## an O vacancy near the interface of SiO2 on Si(001), 5.9 Å into the amorphous SiO2 from interface 1, total charge +1, reaction: Si-H-Si → Si-Si + H on a nearby anion
HISS + transition-state theory with a kT/h prefactor results
remark: one path at one site in one model; not checked against measurements
log10 of the zero-point-corrected forward rate per second (at 125 °C): -16.4
log10 of the zero-point-corrected forward rate per second (at 400 °C): -4.2
log10 of the zero-point-corrected reverse rate per second (at 125 °C): -9.7
log10 of the zero-point-corrected reverse rate per second (at 400 °C): -0.2

## vacant O site near the interface of SiO2 on 4H-SiC (0001) and (000-1), 3.1 Å into the amorphous SiO2 from interface 1, the Si face, (0001), of 4H-SiC against SiO2, total charge +1, reaction: Si-H-Si → Si-Si + H on a nearby anion
HISS + transition-state theory with a kT/h prefactor results
remark: one path at one site in one model; not checked against measurements
log10 of the zero-point-corrected forward rate per second (at 125 °C): -19.2
log10 of the zero-point-corrected forward rate per second (at 400 °C): -5.8
log10 of the zero-point-corrected reverse rate per second (at 125 °C): -14.9
log10 of the zero-point-corrected reverse rate per second (at 400 °C): -3.3

## near-interface As dangling-bond trap with Al, Ga and In back bonds (one of each) for Al2O3 on As-terminated In0.5Ga0.5As(001), 1.1 Å into the In0.5Ga0.5As from interface 1, the upper As-terminated (001) face of In0.5Ga0.5As against Al2O3, total charge 0, reaction: among the atoms of As• + NH3, a step that breaks As-As and N-H and forms As-H and As-N
LC-ωPBE + transition-state theory with a kT/h prefactor results
remark: one path at one site in one model; a more direct path may be much lower; an end point may not be fully relaxed; not checked against measurements
log10 of the zero-point-corrected forward rate per second (at 125 °C): -0.2
log10 of the zero-point-corrected forward rate per second (at 400 °C): 5.4
log10 of the zero-point-corrected reverse rate per second (at 125 °C): 6.3
log10 of the zero-point-corrected reverse rate per second (at 400 °C): 9.2

## an As dangling bond (backed by two Ga and one As) near the interface of Al2O3 on As-terminated GaAs(001), 1.6 Å into the GaAs from interface 2, the lower As-terminated (001) face of GaAs against Al2O3, total charge +1, reaction: As-H + H on an anion → bare As + H2
HSE06 + transition-state theory with a kT/h prefactor results
remark: one path at one site in one model; the bonds that change differ from those named; an end point may not be fully relaxed; more than one step, with one saddle converged; not checked against measurements
log10 of the zero-point-corrected forward rate per second (at 125 °C): 4.0
log10 of the zero-point-corrected forward rate per second (at 400 °C): 7.9

## a regular Si-O bond near the interface of SiO2 on Si0.75Ge0.25(001) strained to Si, 0.8 Å into the amorphous SiO2 from interface 1, total charge 0, reaction: Si-O + H2O → Si-OH + H-O
r²SCAN + transition-state theory with a kT/h prefactor results
remark: one path at one site in one model; the bonds that change differ from those named; not checked against measurements
log10 of the zero-point-corrected forward rate per second (at 125 °C): -12.4
log10 of the zero-point-corrected forward rate per second (at 400 °C): -1.8
log10 of the zero-point-corrected reverse rate per second (at 125 °C): 7.2
log10 of the zero-point-corrected reverse rate per second (at 400 °C): 9.8

## three-coordinated Si defect (2 × Si, 1 × O neighbors) near the interface of Si(001) with HfSiO4, 0.6 Å into the Si from interface 2, the lower (001) face of Si against HfSiO4, total charge 0, reaction: Si-H → bare Si + H on a nearby anion
HISS + transition-state theory with a kT/h prefactor results
remark: one path at one site in one model; the same calculation in HSE06 missed its lab check
log10 of the zero-point-corrected forward rate per second (at 125 °C): -21.2
log10 of the zero-point-corrected forward rate per second (at 400 °C): -7.0
log10 of the zero-point-corrected reverse rate per second (at 125 °C): 5.4
log10 of the zero-point-corrected reverse rate per second (at 400 °C): 8.7

## an O vacancy near the interface of orthorhombic Hf0.5Zr0.5O2(100) on amorphous SiO2, 5.9 Å into the orthorhombic Hf0.5Zr0.5O2 from interface 1, total charge +2, reaction: H in the O vacancy + H on a nearby anion → the vacancy + H2
HSE06 + transition-state theory with a kT/h prefactor results
remark: one path at one site in one model; the reactants have a lower arrangement; not checked against measurements
log10 of the zero-point-corrected forward rate per second (at 125 °C): 1.9
log10 of the zero-point-corrected forward rate per second (at 400 °C): 6.6

## Si dangling bond with mixed Ge/O/Si backbonding near the interface of a HfO2/SiO2 stack on Si0.75Ge0.25(001) pseudomorphic to Si, 0.6 Å into the Si0.75Ge0.25 from interface 1, the upper (001) face of Si0.75Ge0.25 against SiO2, total charge 0, reaction: Si• + H2O → Si-OH + H
RPBE + transition-state theory with a kT/h prefactor results
remark: one path at one site in one model; the released atom ends up bonded, not free; an end point may not be fully relaxed; the path dips below its start; not checked against measurements
log10 of the zero-point-corrected forward rate per second (at 125 °C): 11.0
log10 of the zero-point-corrected forward rate per second (at 400 °C): 12.0